DFT results

compound, space group, functional, result
Ga2IrNiLa, "I-4m2, No. 119", r2SCAN meta-GGA, colour CIELAB (L*) 76; colour CIELAB (a*) 3; colour CIELAB (b*) 3; colour CIELAB (C*) 4
InLaBa2Te5, "Cmc21, No. 36", r2SCAN+rVV10 shifted to the HSE06 gap, refractive index at long wavelengths 2.76; electronic permittivity 7.60; refractive index at 589 nm 3.12; birefringence at long wavelengths 0.142; birefringence at 589 nm 0.276; onset of direct absorption at 1 per μm 1.47 eV
AlFe3, "I4/mmm, No. 139", r2SCAN meta-GGA, colour CIELAB (L*) 78; colour CIELAB (a*) 2; colour CIELAB (b*) 2; colour CIELAB (C*) 3
AlZn3Zr2, "Pmm2, No. 25", r2SCAN meta-GGA, interband ε2 (3 eV) 11; interband ε2 (5 eV) 11